r2SCAN meta-GGA gives Ca3NpPu2N6 (C2/m) an average volume per atom of 15 A^3/atom.